Calculated properties

At the LAK ΔSCF on r2SCAN geometries level, a Zn atom (neighbours O at 1.88 and 1.98 Å; H at 1.53 Å; nearest metal Zn at 3.15 Å; 1.53 Å from the defect) at an O vacancy with one H 2.4 Å away (charge -1; as H on metal; the missing O was bonded to 1 Ga and 3 Zn; the metals nearest to the vacant site are Zn at 1.6 Å, Ga at 1.8 Å, Zn at 2.0 Å, Zn at 2.5 Å and Zn at 3.5 Å) in amorphous gallium zinc oxide with an atomic Ga:Zn ratio of 1:2 (remark: not checked against measurements; a learned potential made the glass; metals trap two of the electrons, and in HSE06 such forms are almost never as stable as charge +1; without the cell's charged background, about 0.2 eV higher per unit of positive charge) shows a XPS chemical shift ΔE$_b$ of the Zn 2p level relative to its mean in the defect-free film of 0.16 eV.